Calculated properties

At the r²SCAN+rVV10 level, a randomly substituted solid solution of GaTe0.25Se0.75 in No. 194 shows an average Ga–Te nearest-neighbor distance of 2.63 Å and an average Ga–Se nearest-neighbor distance of 2.47 Å.

According to r²SCAN+rVV10, a randomly substituted solid solution of Cd0.939Pb0.061Te in No. 216 has an average Cd–Te nearest-neighbor distance of 2.83 Å and an average Pb–Te nearest-neighbor distance of 3.09 Å.

According to r²SCAN, a randomly substituted solid solution of Ga0.75Mo0.25P in No. 216 has an average Ga–P nearest-neighbor distance of 2.36 Å and an average Mo–P nearest-neighbor distance of 2.42 Å.

According to r²SCAN, a randomly substituted solid solution of Zn0.5Mg0.5GeAs2 in No. 122 has an average Zn–As nearest-neighbor distance of 2.47 Å and an average Mg–As nearest-neighbor distance of 2.59 Å.

At the r²SCAN+U level, a randomly substituted solid solution of Ca0.9Sr0.1Ni4O8 in No. 166 shows an average Ca–O nearest-neighbor distance of 2.36 Å and an average Sr–O nearest-neighbor distance of 2.46 Å.

According to r²SCAN, a randomly substituted solid solution of In1.5La0.5O3 in No. 206 has an average In–O nearest-neighbor distance of 2.21 Å and an average La–O nearest-neighbor distance of 2.40 Å.

At the r²SCAN+rVV10 level, a randomly substituted solid solution of Pb0.491Ca0.509S in No. 225 shows an average Pb–S nearest-neighbor distance of 2.96 Å and an average Ca–S nearest-neighbor distance of 2.87 Å.

At the r²SCAN+rVV10 level, a randomly substituted solid solution of MoSe1.25S0.75 in No. 194 shows an average Mo–Se nearest-neighbor distance of 2.53 Å and an average Mo–S nearest-neighbor distance of 2.41 Å.

According to r²SCAN+U, a randomly substituted solid solution of Y0.25Ca0.75TiO3 in No. 62 has an average Y–O nearest-neighbor distance of 2.43 Å and an average Ca–O nearest-neighbor distance of 2.50 Å.

According to r²SCAN+rVV10, a randomly substituted solid solution of SbBiSe3 in No. 62 has an average Sb–Se nearest-neighbor distance of 2.91 Å and an average Bi–Se nearest-neighbor distance of 2.95 Å.

According to r²SCAN, a randomly substituted solid solution of Ti0.75Hf0.25CuSn in No. 186 has an average Hf–Sn nearest-neighbor distance of 3.00 Å.

At the r²SCAN+U level, a random alloy of LaV0.75Sc0.25O3 in P21/c shows an average V–O nearest-neighbor distance of 2.02 Å and an average Sc–O nearest-neighbor distance of 2.08 Å.

According to r²SCAN, a random alloy of Cu3As0.75Fe0.25S4 in I-42m has an average As–S nearest-neighbor distance of 2.26 Å and an average Fe–S nearest-neighbor distance of 2.24 Å.

At the r²SCAN level, a random alloy of Ta0.222Cr0.778Si2 in P6222 shows an average Ta–Si nearest-neighbor distance of 2.59 Å and an average Cr–Si nearest-neighbor distance of 2.54 Å.

At the r²SCAN level, a randomly substituted solid solution of Si0.109Ge0.891 in No. 227 shows an average first-neighbour Si–Si interatomic distance of 2.38 Å, an average Si–Ge nearest-neighbor distance of 2.41 Å and an average first-neighbour Ge–Ge interatomic distance of 2.45 Å.

At the r²SCAN+U level, a randomly substituted solid solution of Bi0.25Sc0.75FeO3 in No. 161 shows an average Bi–O nearest-neighbor distance of 2.33 Å and an average Sc–O nearest-neighbor distance of 2.14 Å.

At the r²SCAN+U level, a random alloy of CaCrAlO4 in Pnma shows an average Cr–O nearest-neighbor distance of 2.00 Å and an average Al–O nearest-neighbor distance of 1.95 Å.

At the r²SCAN+rVV10 level, a random alloy of Ge0.5Sn0.5S in Pnma shows an average Ge–S nearest-neighbor distance of 2.44 Å and an average Sn–S nearest-neighbor distance of 2.64 Å.

According to r²SCAN+rVV10, a randomly substituted solid solution of Zn0.943Ge0.057Te in No. 216 has an average Zn–Te nearest-neighbor distance of 2.64 Å and an average Ge–Te nearest-neighbor distance of 2.85 Å.

According to r²SCAN, a randomly substituted solid solution of SrAg0.75Cu0.25As in No. 194 has an average Ag–As nearest-neighbor distance of 2.62 Å and an average Cu–As nearest-neighbor distance of 2.47 Å.

According to r²SCAN, a randomly substituted solid solution of Sc0.75Mn0.25B2 in No. 191 has an average Sc–B nearest-neighbor distance of 2.49 Å and an average Mn–B nearest-neighbor distance of 2.47 Å.

At the r²SCAN level, a randomly substituted solid solution of Ge0.5Ir0.5O2 in No. 136 (remark: Its Ir was calculated without spin, though such an ion may have a moment. In our three tests the state with spin was the lower, so these values may be a wrong state's) shows an average Ge–O nearest-neighbor distance of 1.91 Å and an average Ir–O nearest-neighbor distance of 1.97 Å.

At the r²SCAN level, a randomly substituted solid solution of La0.375Y0.625VO4 in No. 141 shows an average La–O nearest-neighbor distance of 2.48 Å and an average Y–O nearest-neighbor distance of 2.39 Å.

According to r²SCAN, a random alloy of CuAl0.233Rh0.767O2 in R-3m has an average Al–O nearest-neighbor distance of 1.92 Å and an average Rh–O nearest-neighbor distance of 2.05 Å.

At the r²SCAN level, a random alloy of Ca0.5Sr0.5MoO4 in I41/a shows an average Ca–O nearest-neighbor distance of 2.49 Å and an average Sr–O nearest-neighbor distance of 2.57 Å.

At the r²SCAN+rVV10 level, a randomly substituted solid solution of ZnIn2SeTe3 in No. 82 shows an average Zn–Se nearest-neighbor distance of 2.48 Å, an average Zn–Te nearest-neighbor distance of 2.65 Å, an average In–Se nearest-neighbor distance of 2.63 Å and an average In–Te nearest-neighbor distance of 2.80 Å.

At the r²SCAN level, a randomly substituted solid solution of ScSi0.233Ga0.767 in No. 63 shows an average Sc–Si nearest-neighbor distance of 2.87 Å, an average Sc–Ga nearest-neighbor distance of 2.89 Å, an average first-neighbour Si–Si interatomic distance of 2.44 Å, an average Si–Ga nearest-neighbor distance of 2.49 Å and an average first-neighbour Ga–Ga interatomic distance of 2.52 Å.

At the r²SCAN level, a randomly substituted solid solution of Y6W0.75Te0.25O12 in No. 148 shows an average W–O nearest-neighbor distance of 1.94 Å and an average Te–O nearest-neighbor distance of 1.95 Å.

According to r²SCAN, a random alloy of Al0.867Sc0.133N in P63mc has an average Al–N nearest-neighbor distance of 1.90 Å and an average Sc–N nearest-neighbor distance of 2.06 Å.

According to r²SCAN+rVV10, a randomly substituted solid solution of HgSe0.881Te0.119 in No. 154 has an average Hg–Se nearest-neighbor distance of 2.53 Å and an average Hg–Te nearest-neighbor distance of 2.68 Å.

At the r²SCAN level, a randomly substituted solid solution of Ni0.476Co0.524Si2 in No. 225 shows an average Ni–Si nearest-neighbor distance of 2.32 Å and an average Co–Si nearest-neighbor distance of 2.30 Å.

According to r²SCAN, a randomly substituted solid solution of CuGa0.5B0.5Se2 in No. 122 has an average Ga–Se nearest-neighbor distance of 2.41 Å and an average B–Se nearest-neighbor distance of 2.11 Å.